DFT results

atomic N adsorbed on bare TaC(100), coverage 0.78 per nm² by r2SCAN+rVV10 -> closest bonding distance of adsorbate N to surface Ta 2.15 angstrom, closest bonding distance of adsorbate N to surface C 1.32 angstrom
amorphous GaF3, ligand transfer F* + Sn(acac)2 → acac* + SnF(acac), which hands acac to a top Ga atom (originally bonded to 5 F), periodic surface cell, 1.39 nm² in area by RPBE//r2SCAN+rVV10 (remark: r2SCAN+rVV10 missed its lab check on barriers; a lower path may exist; a more strongly bound state lies off this path; one site of one small amorphous model) -> effective activation energy E_a,eff (largest uphill climb from any state to a later one, desorption included) 1.16 eV
Sn-doped InAs (F-43m, 2.8×10²⁰ cm⁻³, 1.56% of As sites substituted), non-SOC calculation, ordered array of charge-neutral dopants, undoped r2SCAN+rVV10 cell parameters by r²SCAN (remark: not checked against measurements; its carriers are neither clearly free nor bound) -> relative valence-band velocity after folding correction, at a hole filling of one per dopant 0.85, unfolded valence-band spectral weight retained at the filling level for one hole per dopant atom 60 %, Sn share of the valence band at the Fermi level for one hole per dopant 14 %, valence-band character on the replaced host atom in the undoped crystal at the one-hole-per-dopant Fermi level 1.2 %
clean (10-10) facet of GaN, ordered monolayer of the phosphonic acid C11H25O4P (R-PO(OH)2 → RPO3H* + H*, R = 11-hydroxyundecyl, H* on a surface anion), surface density 4.06 molecules per nm², 2 in each cell by BEEF-vdW on rev-vdW-DF2 geometries (remark: this kind of calculation missed its lab check; such changes were mostly too negative; protons moved, so the layer isn't quite the equation's product) -> work function change upon coating (vacuum level shift, no band bending) 1.59 eV
bare TiN(100) facet, reaction AlCl3 → AlCl2* + Cl* (dissociative adsorption), slab model with a 1.16 nm² lateral cell by rev-vdW-DF2//r2SCAN+rVV10 (remark: r2SCAN+rVV10 missed its lab check on barriers) -> E_TS relative to separated reactants -1.48 eV, ΔE‡_rev 0.36 eV
Ni2Si in Pnma, Mo migration by the vacancy mechanism, on Ni's site, paired with a vacancy of Ni, axes b < a < c by RPBE on r2SCAN geometries (remark: the same calculation in r2SCAN missed its lab check) -> activation energy of diffusion at a fixed vacancy concentration 1.52 eV
clean (100) facet of MgO, ordered monolayer of the carboxylic acid C7H6O2 (R-COOH → RCOO* + H*, R = phenyl, H* on a surface anion), surface density 3.79 molecules per nm², 2 in each cell by BEEF-vdW on rev-vdW-DF2 geometries (remark: this kind of calculation missed its lab check; such changes were mostly too negative) -> work function change upon coating (vacuum level shift, no band bending) 0.42 eV
NiI on the Al-terminated (10-11) surface of Ni2Al3 by rev-vdW-DF2 -> q_Bader(ads) -2.18 e, work function change upon adsorption at one adsorbate per 1.21 nm² 0.38 eV, ω_max of the adsorbate (harmonic) 230 cm-1
one N atom replacing one O atom in amorphous Ga-Zn oxide (Ga:Zn atomic ratio 1:2), at an O site with original bond lengths of 1.86 and 1.88 Å (Ga–O) and 1.96 Å (Zn–O) by HISS (remark: a learned potential made the glass; not checked against measurements, and a related check on crystals missed; one site in one model) -> ΔE for filling V_O with ½N2 (q = 0 → -1, E_F = E_CBM, negative if favorable) -1.48 eV, ΔE for filling V_O with ½N2 (q = +2 → -1, E_F = E_CBM, negative if favorable) -3.22 eV
cation-anion co-doped ZrO2 (Gd on 12.5% of metal sites, F on 6.25% of anion sites) in the antipolar orthorhombic Pbca phase, zero pressure, one Zr28Gd4O60F4 SQS by LDA (remark: not checked against measurements) -> energy referenced to the polar Pca21 structure -9.3 meV per formula unit
rutile TiO2 in P42/mnm, F on O's site next to a vacancy of O, charge +3 by r²SCAN -> Q_Ti (Bader, single atom at r = 3.4 Å from the defect centre) 2.34 e, O Bader charge averaged over 2 atoms located 3.7 Å from the center of the defect -1.17 e, Q_O (Bader, single atom at r = 4.0 Å from the defect centre) -1.18 e, Q_O (Bader, single atom at r = 4.4 Å from the defect centre) -1.11 e, Q_O (Bader, single atom at r = 4.8 Å from the defect centre) -1.14 e, Q_O (Bader, single atom at r = 5.2 Å from the defect centre) -1.13 e
(0001)-oriented wurtzite Al0.67Sc0.33N between shorted (110)-oriented tungsten electrodes, 8 cation planes thick, ordered alloy with zigzag chains of the rarer cation, bcc W strained to fit the film, abrupt single-domain model, with 1 N added for each outermost cation at its top interface, at the top electrode by LDA on r2SCAN+rVV10 geometries (remark: the same calculation in r2SCAN+rVV10 missed its lab check; an electrode reconstructed; includes any change in the interface's bonding) -> electron barrier change ΔΦ_n upon polarization switching (away from the electrode minus toward it) 0.36 eV